Calculated properties

[DFT-r2SCAN] (100) Th2NBiO surface (I-4m2, no. 119), thickness t = 6.1 Å: electron work function = 2.62 eV
[PBEsol+SOC] PdNi4 intermetallic (C2/m, no. 12), (100) facet, thickness t = 7.2 Å: electron work function = 4.93 eV
[optB86b-vdW] TiTaSn intermetallic, slab model of the (001) surface, with a thickness of about 7 Å: electron work function = 4.26 eV
[DFT-PBEsol] TiAg2Al, (110) film, about 8 Å thick, with Ta for the outermost Ti: electron work function = 4.55 eV
[HSE12] MgAgF4 (P21/c), (001) surface, 5.4 Å film: electron work function = 7.48 eV
[DFT-HSE06] SrCu, (11-20) film, about 8 Å thick, with Ag for the outermost Cu (remark: doubtful: this k-mesh is coarse for a metal): electron work function = 2.94 eV
[DFT-PBEsol] CuSn2 intermetallic, slab model of the (001) surface, thickness ~12 Å, Al replacing the outermost Sn atoms: electron work function = 4.11 eV
[DFT-HSE06] indium(III) antimonide, slab model of the (110) surface, thickness ~8 Å, As replacing the outermost Sb atoms (remark: doubtful: this k-mesh is coarse for a metal): electron work function = 4.90 eV
[DFT-PBEsol] niobium iron germanide NbFeGe (Pnma, no. 62), (001) facet, thickness t = 10.5 Å (remark: doubtful): electron work function = 4.10 eV
[HSE12s] Ni3Al (Pmmn), (100) surface, 8.1 Å film: electron work function = 4.78 eV
[mBEEF] hafnium niobium nitride HfNb2N (P4/nmm, no. 129), (100) facet, thickness t = 4.9 Å: electron work function = 3.51 eV
[v2-sregTM] CaMg2Ir intermetallic (Cmcm, no. 63), (110) facet, thickness t = 11.7 Å: electron work function = 3.61 eV
[DFT-r2SCAN] Fe5Pt5Pd2, (100) film, about 12 Å thick (on the ordered crystal's own axes), with Ni for the outermost Fe: electron work function = 4.90 eV
[DFT-HSE06] Sr2Ca2Mg (I4/mmm), (100) surface, 4.2 Å film: electron work function = 2.83 eV
[DFT-r2SCAN] LaYS2 (R-3m), (11-20) surface, 7.9 Å film: electron work function = 2.35 eV
[DFT-r2SCAN] Ca2MgAu intermetallic (P4/mmm, no. 123), (110) facet, thickness t = 7.6 Å: electron work function = 2.78 eV
[vdW-DF3-opt1] VNiGa intermetallic (I4mm, no. 107), (110) facet, thickness t = 11.3 Å: electron work function = 4.61 eV
[DFT-r2SCAN] europium platinum germanide EuPtGe3 (I4mm, no. 107), (100) facet, thickness t = 8.9 Å: electron work function = 4.22 eV
[WC] PtCu (I41/amd), (001) surface, 20.9 Å film: electron work function = 5.48 eV
[r2SCAN+rVV10] BaCaNi4Ge2 (P-6m2), (11-20) surface, 4.1 Å film: electron work function = 3.34 eV
[r2SCAN+rVV10] Rh2ZnIn5 intermetallic (P42/m, no. 84), (001) facet, thickness t = 7.1 Å: electron work function = 4.28 eV
[optB86b-vdW] WReSe4 (Pmmn), sheet, 3 layers: electron work function = 4.34 eV
[DFT-HSE06] IrRhZnSn intermetallic, slab model of the (110) surface, thickness ~9 Å, Pt replacing the outermost Ir atoms: electron work function = 4.88 eV
[DFT-r2SCAN] RuRh8 intermetallic (I4/mmm, no. 139), (100) facet, thickness t = 12.0 Å: electron work function = 4.41 eV